Calculated properties

DFT-PBEsol gives RbKBr2F2 [Cmcm, orthorhombic] (+1.5% (100) biaxial strain) an average volume per atom of 25.5 Å^3/atom.

DFT-PBEsol gives Cs2Al2P2S [C2/m, monoclinic] an average volume per atom of 27.2 Å^3/atom.

N12 predicts that La8Se11S [Pm, monoclinic] has a calculated E_gap of 0.75 eV.

DFT-PBEsol predicts that BaAgSn [P-6m2, hexagonal] has a ⟨vF⟩ of 5.332 10⁵ m/s, a Voigt–Reuss–Hill shear modulus of 19.49 GPa, a Hill-averaged Young's modulus of 49.72 GPa, a second-order elastic constant C11 of 91.23 GPa, a second-order elastic constant C12 of 33.65 GPa and a second-order elastic constant C13 of 31.64 GPa.